[r2SCAN + spin-orbit coupling] tetragonal Pd9NiTi2 (space group P4/mmm, no. 123): magnetocrystalline anisotropy constant = 0.020 MJ/m³, magnetic anisotropy ΔE = 0.022 meV per magnetic atom
[r2SCAN + spin-orbit coupling] orthorhombic Ir2MnLa2 (space group Immm, no. 71): magnetocrystalline anisotropy constant = 0.55 MJ/m³, magnetic anisotropy ΔE = 0.38 meV per magnetic atom
[r2SCAN + spin-orbit coupling] tetragonal Co2FeTi3 (space group P4/mmm, no. 123): magnetocrystalline anisotropy constant = -0.035 MJ/m³, magnetic anisotropy ΔE = -0.0058 meV per magnetic atom
[r2SCAN + spin-orbit coupling] orthorhombic IrCoY (space group Imma, no. 74): magnetocrystalline anisotropy constant = 1.08 MJ/m³, magnetic anisotropy ΔE = 0.34 meV per magnetic atom, anisotropy field = 6.7 T, κ (magnetic hardness) = 2.89, BH_max limit = 32 kJ/m³
[r2SCAN + spin-orbit coupling] tetragonal Ru2MnV (space group P4/mmm, no. 123): magnetocrystalline anisotropy constant = -1.45 MJ/m³, magnetic anisotropy ΔE = -0.49 meV per magnetic atom
[r2SCAN + spin-orbit coupling] orthorhombic Ni3Co2Fe3 (space group Immm, no. 71): magnetocrystalline anisotropy constant = 0.013 MJ/m³, magnetic anisotropy ΔE = 0.0009 meV per magnetic atom
[r2SCAN + spin-orbit coupling] tetragonal Ni12VSb3 (space group P4/mmm, no. 123): magnetocrystalline anisotropy constant = -0.12 MJ/m³, magnetic anisotropy ΔE = -0.019 meV per magnetic atom
[r2SCAN + spin-orbit coupling] tetragonal Co5ZrY4 (space group P4/mmm, no. 123): magnetocrystalline anisotropy constant = -0.050 MJ/m³, magnetic anisotropy ΔE = -0.012 meV per magnetic atom